First-principles data

Rb3PuCl6 in P21/c was studied in r²SCAN+rVV10 shifted to the HSE06 gap, where its onset of direct absorption at 1 per μm equals 6.13 eV, its calculated onset above band gap equals 2.34 eV, its onset of direct absorption at 10 per μm equals 6.38 eV, its direct absorption at 589 nm equals 0.00 per μm and its efficiency of an ideal solar cell 0.5 μm thick by direct absorption equals 0.0 %.